We ran TM on V2W3Sn (Cmmm) (remark: doubtful: it includes the strain energy of another functional's geometry) and found that its mixing energy relative to V₅Sn and W₅Sn in the Cmmm structure is 29.09 meV atom⁻¹.